When Ag1 Ba2 O6 Sb1 (space group I4/m, No. 87) is calculated with SevenNet-0+D3(BJ) (machine-learned potential), the average volume per atom is 15 Å3/atom.